First-principles data

delta′-LiAl₃ | DFT (r2SCAN) | volume per atom: 16.0 Å3/atom
tetragonal Sc₁₃N₁₅ in #107 | DFT (r2SCAN) | volume per atom: 12.6 Å3/atom
rhombohedral AlRhO₂ in #166 | DFT (r2SCAN) | volume per atom: 10.1 Å3/atom
cubic Cd₃₀SnSe₂₄S₈ in #215 | r2SCAN+rVV10 | volume per atom: 27.7 Å3/atom
Zr36Au17C18S in P-6m2 | DFT (r2SCAN) | volume per atom: 16.9 Å3/atom
monoclinic Cu₄ZnSi₂S₇ in #9 | hybrid DFT (HSE06) | volume per atom: 18.2 Å3/atom
rhombohedral TlMo₃Re₃Te₆Se₂ in #146 | r2SCAN+rVV10 | volume per atom: 24.4 Å3/atom
monoclinic LiV₄Zn₃ in #12 | DFT (r2SCAN) | volume per atom: 13.4 Å3/atom